Computed values

Formula  Space group  Theory  Calculated band gap [eV]
Ir2LiSi  Fm-3m  r²SCAN  0.00